Simulation summary

At the r²SCAN level, monoclinic Ge$_{9}$O$_{17}$ (P2$_{1}$) shows a mass per unit volume of 6.03 g/cc, an energy relative to competing phases of 40 meV atom⁻¹ and a cohesion energy of 4.94 eV per atom.
According to r2SCAN+rVV10, tetragonal Zr$_{2}$Si$_{2}$TeSe (P4mm) has a mass per unit volume of 6.02 g/cc, an energy relative to competing phases of 8 meV atom⁻¹, a cohesion energy of 5.52 eV per atom and a D(E$_{F}$) of 0.12 per eV per atom.
At the r²SCAN level, cubic Fe$_{2}$CoGe (F$\bar{4}$3m) shows a mass per unit volume of 8.76 g/cc, an energy relative to competing phases of 47 meV atom⁻¹, a cohesion energy of 4.58 eV per atom and a D(E$_{F}$) of 0.67 per eV per atom.
At the r²SCAN level, Co3Sn2 (Pnma) shows a mass per unit volume of 8.98 g/cc, an energy relative to competing phases of 96 meV atom⁻¹, a cohesion energy of 4.04 eV per atom and a D(E$_{F}$) of 0.63 per eV per atom.
At the r2SCAN+D4 level, GaTa52Se27 (P1) shows a mass per unit volume of 11.91 g/cc, an energy relative to competing phases of 66 meV atom⁻¹ and a D(E$_{F}$) of 0.59 per eV per atom.
At the r²SCAN level, orthorhombic HfV$_{15}$B$_{16}$ (Pmm2) shows a mass per unit volume of 6.28 g/cc, an energy relative to competing phases of 34 meV atom⁻¹, a cohesion energy of 6.36 eV per atom and a D(E$_{F}$) of 0.23 per eV per atom.
According to r²SCAN, trigonal K$_{4}$Li$_{2}$Ba$_{3}$Mg$_{3}$H$_{18}$ (P$\bar{3}$m1) has a mass per unit volume of 2.51 g/cc, an energy relative to competing phases of 56 meV atom⁻¹ and a cohesion energy of 2.42 eV per atom.
According to r2SCAN+rVV10, tetragonal Cs$_{3}$Sr$_{2}$F$_{7}$ (I4/mmm) has a mass per unit volume of 4.36 g/cc, an energy relative to competing phases of 25 meV atom⁻¹ and a cohesion energy of 4.61 eV per atom.
At the r2SCAN+rVV10 level, monoclinic K$_{6}$Bi$_{2}$O (C2/c) shows a mass per unit volume of 3.62 g/cc, an energy relative to competing phases of 36 meV atom⁻¹ and a cohesion energy of 2.24 eV per atom.
At the r2SCAN+rVV10 level, tetragonal LaSb$_{2}$Se (P4/nmm) shows a mass per unit volume of 6.85 g/cc, an energy relative to competing phases of 156 meV atom⁻¹, a cohesion energy of 4.31 eV per atom and a D(E$_{F}$) of 0.55 per eV per atom.
At the r²SCAN level, rhombohedral Pb$_{2}$GaNbO$_{6}$ (R3) shows a mass per unit volume of 8.81 g/cc, an energy relative to competing phases of 40 meV atom⁻¹ and a cohesion energy of 5.22 eV per atom.
According to r²SCAN, Ca2Sc3HfO8 (Pmn21) has a mass per unit volume of 5.21 g/cc, an energy relative to competing phases of 64 meV atom⁻¹, a cohesion energy of 6.80 eV per atom and a D(E$_{F}$) of 0.20 per eV per atom.